DFT results

With r2SCAN, we obtain for DyPPt [P-6m2, no. 187] an optical absorption per unit volume of a small spherical particle in water between 400 and 700 nm of 17 μm²/μm³ and an optical absorption per unit volume of a small spherical particle in water between 700 and 1350 nm of 8.3 μm²/μm³.

Calculations on AuNi2Zn3Zr3 [P-62m, no. 189] with r2SCAN yield an optical absorption per unit volume of a small spherical particle in water between 400 and 700 nm of 13 μm²/μm³ and an optical absorption per unit volume of a small spherical particle in water between 700 and 1350 nm of 4.9 μm²/μm³.

Calculations on In2Pd3Pt4 [C2/m, no. 12] with r2SCAN yield an optical absorption per unit volume of a small spherical particle in water between 400 and 700 nm of 17 μm²/μm³ and an optical absorption per unit volume of a small spherical particle in water between 700 and 1350 nm of 3.9 μm²/μm³.

Calculations on BiMgNi [P4/nmm, no. 129] with r2SCAN yield an optical absorption per unit volume of a small spherical particle in water between 400 and 700 nm of 11 μm²/μm³ and an optical absorption per unit volume of a small spherical particle in water between 700 and 1350 nm of 11 μm²/μm³.

Calculations on La4SnAsTe2 [P2/m] with r2SCAN+rVV10 yield an optical absorption per unit volume of a small spherical particle in water between 400 and 700 nm of 13 μm²/μm³ and an optical absorption per unit volume of a small spherical particle in water between 700 and 1350 nm of 6.3 μm²/μm³.

Calculations on Pt2ScY2 [P4/mbm, no. 127] with r2SCAN yield an optical absorption per unit volume of a small spherical particle in water between 400 and 700 nm of 22 μm²/μm³ and an optical absorption per unit volume of a small spherical particle in water between 700 and 1350 nm of 5.0 μm²/μm³.

With r2SCAN+rVV10, we obtain for BiSbTe2 [P3m1, no. 156] an optical absorption per unit volume of a small spherical particle in water between 400 and 700 nm of 7.5 μm²/μm³ and an optical absorption per unit volume of a small spherical particle in water between 700 and 1350 nm of 1.4 μm²/μm³.

Calculations on AgPd2Te2 [C2/m, no. 12] with r2SCAN yield an optical absorption per unit volume of a small spherical particle in water between 400 and 700 nm of 30 μm²/μm³ and an optical absorption per unit volume of a small spherical particle in water between 700 and 1350 nm of 5.7 μm²/μm³.

Calculations on SrAu10In [Pmmm] with r2SCAN yield an optical absorption per unit volume of a small spherical particle in water between 400 and 700 nm of 24 μm²/μm³ and an optical absorption per unit volume of a small spherical particle in water between 700 and 1350 nm of 4.8 μm²/μm³.

With r2SCAN, we obtain for Al8YZr3 [P3m1, no. 156] an optical absorption per unit volume of a small spherical particle in water between 400 and 700 nm of 11 μm²/μm³ and an optical absorption per unit volume of a small spherical particle in water between 700 and 1350 nm of 4.1 μm²/μm³.

With r2SCAN, we obtain for Ag4BaMg2Zn [R-3m, no. 166] an optical absorption per unit volume of a small spherical particle in water between 400 and 700 nm of 19 μm²/μm³ and an optical absorption per unit volume of a small spherical particle in water between 700 and 1350 nm of 2.7 μm²/μm³.

With r2SCAN, we obtain for AuBa4Cu3 [Pmm2, no. 25] an optical absorption per unit volume of a small spherical particle in water between 400 and 700 nm of 32 μm²/μm³ and an optical absorption per unit volume of a small spherical particle in water between 700 and 1350 nm of 7.6 μm²/μm³.

With r2SCAN, we obtain for In3Mg2Zn [Cm, no. 8] an optical absorption per unit volume of a small spherical particle in water between 400 and 700 nm of 5.6 μm²/μm³ and an optical absorption per unit volume of a small spherical particle in water between 700 and 1350 nm of 1.7 μm²/μm³.

Calculations on AuCuSe2Te2 [P2/c, no. 13] with r2SCAN yield an optical absorption per unit volume of a small spherical particle in water between 400 and 700 nm of 18 μm²/μm³ and an optical absorption per unit volume of a small spherical particle in water between 700 and 1350 nm of 3.7 μm²/μm³.

Calculations on Ca2Ir2ZnGe3 [Cm] with r2SCAN yield an optical absorption per unit volume of a small spherical particle in water between 400 and 700 nm of 21 μm²/μm³ and an optical absorption per unit volume of a small spherical particle in water between 700 and 1350 nm of 5.7 μm²/μm³.

With r2SCAN, we obtain for BiPd14Y [P4/mmm, no. 123] an optical absorption per unit volume of a small spherical particle in water between 400 and 700 nm of 18 μm²/μm³ and an optical absorption per unit volume of a small spherical particle in water between 700 and 1350 nm of 4.3 μm²/μm³.